First-principles data

## free-standing (001) slab of tetragonal (P42/nmc) HfO2 with 8 cation layers, indexed on a 3.6 × 3.6 × 5.2 Å cell, with 2 H2O taken up on each face per 25 Å² cell
LDA on r2SCAN+rVV10 geometries results
remark: not checked against measurements; it may have no barrier to the lower form; sensitive to the arrangement of H; only metastable
magnitude of the difference between its faces' vacuum levels: 0.00 eV

## free-standing Hf0.5Zr0.5O2 slab (parent phase: monoclinic P21/c, orientation: (100), cation layers: 6), Hf and Zr in alternate planes, with 1 × (O replaced by NH) on each face per 27 Å² cell
LDA on r2SCAN+rVV10 geometries results
remark: not checked against measurements; sensitive to the arrangement of H
magnitude of the difference between its faces' vacuum levels: 0.02 eV